* AuCu$_2$I$_3$ (#156), under uniaxial strain of -1.2% in the [11$\bar{2}$0] direction: PBE+D4 volume 29 Å³ per atom